First-principles data

With DFT (LDA), we obtain for Sc4In2GaAlN8 in Cm (+1.5% uniaxial strain along [010]) (remark: doubtful) an electron effective mass of 0.43 m_0. Calculations on GeSi<sub>4</sub>C<sub>5</sub> in Cm with DFT (PBE) (remark: doubtful) yield an electron effective mass of 0.30 m_0. Calculations on BaSrTi<sub>2</sub>O<sub>6</sub> in Amm2 with DFT (r2SCAN) yield an electron effective mass of 0.68 m_0. With DFT (PBE), we obtain for TaNbO<sub>5</sub> in P2<sub>1</sub>/m (under biaxial strain of -3% in the (001) plane) an electron effective mass of 0.39 m_0. Calculations on InGaS3 in C2/m (-2% biaxial strain in the (100) plane) with DFT (PBE) yield an electron effective mass of 0.14 m_0. With DFT (LDA), we obtain for ZrWO<sub>5</sub> in I4mm (5 GPa) an electron effective mass of 0.41 m_0. Calculations on columbite TiO<sub>2</sub> (under biaxial strain of -2% in the (100) plane) with DFT (LDA) (remark: doubtful) yield an electron effective mass of 2.11 m_0. In the lab, unstrained TiO2 (anatase, I41/amd) shows an electron mass of 1 m_e (approximate). With PW91, we obtain for TiSn<sub>3</sub>S<sub>8</sub> in R-3m an electron effective mass of 0.65 m_0. With DFT (PBEsol), we obtain for a 2D sheet of In<sub>2</sub>SeS (uniaxial ΔL/L<sub>0</sub> = +2% along the in-plane direction orthogonal to a shortest lattice vector) an electron effective mass of 0.20 m_0. With DFT (PBE), we obtain for InGa<sub>3</sub>P<sub>4</sub> in R3m (under biaxial strain of +1.6% in the (11-20) plane) an electron effective mass of 0.09 m_0. With GLLB-SC, we obtain for SnGeSi<sub>14</sub> in P-42m an electron effective mass of 0.27 m_0. With DFT (PBEsol), we obtain for Na<sub>6</sub>SnWO<sub>8</sub> in P2 (under biaxial strain of +2.4% in the (001) plane) an electron effective mass of 0.74 m_0. With DFT (PBEsol), we obtain for GeSi<sub>2</sub>N<sub>4</sub> in P2<sub>1</sub>/m (under biaxial strain of +2% in the (001) plane) (remark: doubtful: the result may have an error that comes from the set-up or the analysis) an electron effective mass of 0.45 m_0. With DFT (PBEsol), we obtain for Y<sub>2</sub>Sc<sub>2</sub>InN<sub>5</sub> in R3m an electron effective mass of 0.33 m_0. Calculations on polar orthorhombic HfO<sub>2</sub> in Pca2<sub>1</sub> (under biaxial strain of +2% in the (001) plane) with DFT (PBEsol) yield an electron effective mass of 1.77 m_0. With DFT (PBEsol), we obtain for CaMg<sub>2</sub>Sb<sub>2</sub> in P-3m1 an electron effective mass of 0.29 m_0. Calculations on lithium formate monohydrate (LiCH<sub>3</sub>O<sub>3</sub>) (under biaxial strain of -1.5% in the (001) plane) with r2SCAN+rVV10 yield an electron effective mass of 2.60 m_0. Calculations on VTaO4 in P-4m2 with PBE+U (remark: doubtful) yield an electron effective mass of 0.73 m_0. Calculations on In<sub>3</sub>AlP<sub>4</sub> in Cm with rVV10 yield an electron effective mass of 0.07 m_0. Calculations on KLaO<sub>2</sub> in R-3m (under biaxial strain of +2.4% in the (10-10) plane) with DFT (LDA) (remark: doubtful) yield an electron effective mass of 0.79 m_0. Calculations on Zn<sub>2</sub>HfSiO<sub>6</sub> in P2<sub>1</sub>/c with DFT (PBEsol) yield an electron effective mass of 0.34 m_0. Calculations on SrSnO2 in P4mm with rev-vdW-DF2 yield an electron effective mass of 0.38 m_0. Calculations on Rb2GeSe3 in C2/m (+1.5% biaxial strain in the (001) plane) with DFT (PBEsol) yield an electron effective mass of 0.97 m_0. Calculations on Zr<sub>3</sub>Si<sub>5</sub>C<sub>8</sub> in P-4 (under biaxial strain of +1.5% in the (100) plane) with MS2 yield an electron effective mass of 0.52 m_0.